## tantalum iridium telluride (TaIrTe4), 2D sheet, +1% biaxial strain in its plane
r2SCAN results
WF: 4.58 eV

## VMoSeTe3, 2D sheet
PBEsol results
remark: doubtful
WF: 5.09 eV

## ZrTe2, sheet
revPBE results
WF: 4.63 eV

## FeCoO4, 2D sheet, +1% biaxial strain in its plane
LDA results
WF: 7.61 eV

## TaSSe, 2D sheet
optB88-vdW results
remark: doubtful
WF: 5.71 eV

## WPI, sheet
PBEsol results
remark: doubtful
WF: 4.95 eV

## PdNb2Te6, 2D sheet, +0.75% biaxial strain in its plane
rev-vdW-DF2 results
WF: 4.86 eV

## chromium germanium telluride (CrGeTe3), 2D sheet, -2.4% biaxial strain in its plane
LDA results
WF: 4.81 eV

## vanadium disulfide (VS2), 2D sheet, +1.2% biaxial strain in its plane
r2SCAN results
remark: doubtful
WF: 5.51 eV

## TaWTe4, sheet
r2SCAN results
WF: 4.99 eV

## MoReS4, 2D sheet, +1.5% biaxial strain in its plane
PBEsol results
WF: 4.46 eV

## NbSeS, sheet
PBE results
remark: doubtful
WF: 5.63 eV